compound, system, theory, remark, log10 of the forward rate constant in s⁻¹ (200 °C), log10 of the forward rate constant in s⁻¹ (300 °C), log10 of the forward rate constant in s⁻¹ (400 °C), "log10 of the backward rate constant in s⁻¹ (300 °C, per site at unit coverages)"
HCl* → Cl* + H* on Cl-precovered Mo(110) (8.0 Cl atoms/nm²), in-plane cell area 1.12 nm², harmonic transition-state theory on optB88-vdW//rev-vdW-DF2, "the same calculation in rev-vdW-DF2 missed its lab check on clean surfaces' barriers; the layer rearranges into a higher form than its reference, and a lower one may exist; the saddle is mainly another motion than the bond's breaking", 7.5, 8.2, 8.7, -0.5
the reaction CH2C(C)CO* → CH2CC* + CO* on Ru(10-15), -, harmonic transition-state theory on rev-vdW-DF2, this method missed its lab check on barriers, 12.5, 12.8, 13.0, 3.4